Calculations on Sc6Ir2O [Fm-3m] with r2SCAN meta-GGA yield a net moment of 0.00 μB/atom.

Calculations on Sc₂GeS [I4₁/amd, #141] with HSE06 hybrid DFT yield a net moment of 0.00 μB/atom.

With r2SCAN+U, we obtain for PbMn4O8 [C2/m] a net moment of 1.04 μB/atom.

Calculations on SmTh₃Sn₁₂ [P4/mmm, #123] with r2SCAN meta-GGA (remark: 4f moments left out) yield a net moment of 0.00 μB/atom.

With r2SCAN meta-GGA, we obtain for V₃N₂ [P31m, #157] a net moment of 0.04 μB/atom.

With r2SCAN meta-GGA, we obtain for MnNiAs [Pnma, #62] a net moment of 1.33 μB/atom.

Calculations on Ho3N2Se [P63/mmc] with r2SCAN meta-GGA (remark: 4f moments left out) yield a net moment of 0.00 μB/atom.

With r2SCAN+U, we obtain for CeVO₄F [Pnma, #62] a net moment of 0.00 μB/atom.

With r2SCAN+rVV10, we obtain for Hg₂TeO₄ [C2/c, #15] a net moment of 0.00 μB/atom.

With r2SCAN meta-GGA, we obtain for In7Pb2 [P-31m] a net moment of 0.00 μB/atom.

Calculations on sulvanite Cu₃NbS₄ [P4̄3m, #215] with HSEsol yield a net moment of 0.00 μB/atom.

Calculations on InGe2Te3 [Immm] with r2SCAN+rVV10 yield a net moment of 0.00 μB/atom.

Calculations on Gd₂O₂Te [I4/mmm, #139] with r2SCAN meta-GGA yield a net moment of 0.00 μB/atom.

With r2SCAN+U+rVV10, we obtain for ZrGeO₃ [R3̄, #148] a net moment of 0.00 μB/atom.

Calculations on Ag2InGaSe4 [I-4] with HSE06+D3 yield a net moment of 0.00 μB/atom.

Calculations on CaCu₂In [Fm3̄m, #225] with r2SCAN meta-GGA yield a net moment of 0.00 μB/atom.

Calculations on YCBr [C2/m] with rev-vdW-DF2 yield a net moment of 0.00 μB/atom.

Calculations on Si₂Te [Cmcm, #63] with HSE06 hybrid DFT yield a net moment of 0.00 μB/atom.

Calculations on Ag₃VTe₄ [P4̄3m, #215] with r2SCAN+rVV10 yield a net moment of 0.00 μB/atom.

With r2SCAN+rVV10, we obtain for K₂TeSe₃ [P2₁/c, #14] a net moment of 0.00 μB/atom.

With r2SCAN+rVV10, we obtain for HgGeSe [P21/m] a net moment of 0.00 μB/atom.

With r2SCAN meta-GGA, we obtain for HgGa₂O₄ [Fd3̄m, #227] a net moment of 0.00 μB/atom.

With r2SCAN meta-GGA, we obtain for TmMnGe [Pnma, #62] (remark: 4f moments left out) a net moment of 0.00 μB/atom.

With r2SCAN+rVV10, we obtain for BaSe₃ [Aea2, #41] a net moment of 0.00 μB/atom.